Computed values

With r²SCAN+rVV10, we obtain for CsZnSb (space group I4/mmm) a net magnetic moment of 0.00 μB/atom.
Calculations on CuSiB6 (space group Cmce, orthorhombic) with r²SCAN+rVV10 yield a net magnetic moment of 0.00 μB/atom.
Calculations on Sr3MnV2O8 (space group Pmc21, orthorhombic) with r²SCAN (remark: the magnetic order is undecided) yield a net magnetic moment of 0.32 μB/atom.
With DFT-LDA, we obtain for LaOTe (space group P4/nmm, tetragonal) a density of 7.14 g/cm³, an energy above competing phases of 161 meV/atom and a states at Fermi level of 0.93 per eV per atom.
With the spin-polarised Bethe-Salpeter equation (on G0W0's levels from HSE06), we obtain for Ni2GeO4 (space group Fd-3m, cubic) an energy of the lowest d-d exciton by the Bethe-Salpeter equation of 0.94 eV.
With r²SCAN+rVV10, we obtain for Al35Si2Sb35 (space group P31m, trigonal) a bulk modulus of 57 GPa.
With r²SCANh, we obtain for LaHoTi2O5S2 (space group I4mm) a formation energy of -3.23 eV/atom.
With Boltzmann equation in PET-MAD, on a structure that the potential relaxed and DFT didn't, we obtain for LiY3MgAs4 (space group R3m, rhombohedral) (temperature: 300) a mean lattice thermal conductivity at 300 K by the Boltzmann equation in a learned potential of 8.31 W/(m K), a lattice thermal conductivity in its best direction at 300 K by the Boltzmann equation in a learned potential of 9.18 W/(m K), a lattice thermal conductivity in its worst direction at 300 K by the Boltzmann equation in a learned potential of 6.58 W/(m K), a ratio of the best direction's lattice thermal conductivity to the worst's at 300 K by the Boltzmann equation in a learned potential of 1.40, a mean lattice thermal conductivity with one isotope of each element at 300 K by the Boltzmann equation in a learned potential of 8.34 W/(m K) and a mean width of the phonons, as a share of their frequency, at 300 K by the Boltzmann equation in a learned potential of 0.76 %.
With Eliashberg theory (on r²SCAN's linear response, with PBEsol's spin-orbit correction), we obtain for TaWB2 (space group Imma, orthorhombic) (spin-orbit: if heavy) a coherence length without defects in r2SCAN, with any correction for spin-orbit coupling of 144 nm, a spread of the superconducting gap over the Fermi surface in r2SCAN, with any correction for spin-orbit coupling of 41 % and a product of λ and the phonons' mean square energy in r2SCAN, with any correction for spin-orbit coupling of 848 meV².
With r²SCAN+D4, we obtain for ZrTe2Se (space group P21/m, monoclinic) a net magnetic moment of 0.00 μB/atom.
With Meep, on r²SCAN with the gap of HSE06, we obtain for Pd6HfO8 (space group Fm-3m, cubic) a wire-grid extinction ratio at 248 nm of 24.8 dB and a wire-grid transmittance at 248 nm of 45 %.
Calculations on CaB2 (space group P6/mmm) with r²SCAN yield a density of 2.80 g/cm³, a cohesive energy of 5.03 eV/atom and a states at Fermi level of 0.294 per eV per atom.